Simulation summary

Task: estimate the PBE+D3(BJ) result for trigonal PtS2 (P-3m1).
Answer: bulk modulus 61 GPa

Q: What does Stillinger-Weber (force field) give for trigonal HgCd5S3Te3 (P3m1)?
A: The bulk modulus is 50 GPa.

Q: What does PET-MAD-S 1.6 (machine-learned potential) give for trigonal TaSi3C4 (P3m1)?
A: The bulk modulus is 205 GPa.

Experiment gives TiC (Fm-3m) a bulk modulus of 240 GPa.
Q: What does r2SCAN meta-GGA give for cubic TiC?
A: The bulk modulus is 264 GPa.

Q: What does PET-OMat-S (machine-learned potential) give for Li2ZrMoO6 (R3)?
A: The bulk modulus is 103 GPa.

Task: estimate the SevenNet-0 (machine-learned potential) result for trigonal CoRhNi (P3m1).
Answer: bulk modulus 238 GPa

Task: estimate the PET-OMat-S (machine-learned potential) result for tetragonal SnLiKN2 (P-4m2).
Answer: bulk modulus 52 GPa

Task: estimate the r2SCAN meta-GGA result for cubic AlAg3 (Fm-3m).
Answer: bulk modulus 109 GPa